Compound & Space group & System & Functional & Volume [Å^3/atom] \\
\hline
AuLuH₂F₂ & #160 & - & PBE+D3 & 14.1 \\
hexagonal Ge₂Bi₂Te₅ & #164 & (0001)-plane biaxial strain: -1% & r2SCAN+rVV10 & 30.9 \\
ordered Ga₀.₈₇₅In₀.₁₂₅N & #65 & - & DFT (r2SCAN) & 9.9 \\
Si₅C₃Ge₂ & #44 & at 3 GPa & PET-MAD-S 1.6 (machine-learned potential) & 14.2 \\